Simulation summary

OH-terminated amorphous SiO2 (4.1 OH nm⁻²), reaction O-H* + O-Pd(acac)* → (O)2Pd* + Hacac (later ligand exchange; following O-H* + Pd(acac)2 → O-Pd(acac)* + Hacac; the grafted Pd is bonded to one O and one OH of the surface), A_cell = 1.45 nm² by r2SCAN+rVV10 (remark: one patch of a glass that a learned potential made) => calculated E_LUMO − E_HOMO of the thin slab in the TS configuration (surface states counted) 2.60 eV